| Formula | Case | Functional | Remark | Density of atomic contacts across the interface between film-side Hf and electrode-side Ti [per nm²] | d_min(Hf_film–Ti_electrode) [Å] | Mean contact distance between the film's hafnium and the electrode's titanium atoms [Å] |
|---|---|---|---|---|---|---|
| shorted FeCAP made of (001)-oriented Pca21 Hf0.5Zr0.5O2 and (111)-oriented, titanium-terminated TiN electrodes | 8 cation planes thick, ordered alloy, rock-salt TiN strained to fit the film, abrupt single-domain model, polarization counted from cubic fluorite, with Ru in place of the metal of the electrode's first plane at its top interface, polarized toward the top interface, at the interface that the polarization points away from | r2SCAN+rVV10 | not checked against measurements | 12.6 | 2.97 | 3.43 |